First-principles data

When γ-vanadium dihydride is calculated with optB88-vdW//rev-vdW-DF2 (remark: not checked against measurements), the energy of formation is -0.22 eV/atom. We ran optB88-vdW//rev-vdW-DF2 on tetragonal tungsten oxytrichloride (#136) (remark: not checked against measurements; has imaginary modes) and found that its energy of formation (from solid W and O₂ gas and Cl₂ gas) is -1.50 eV/atom.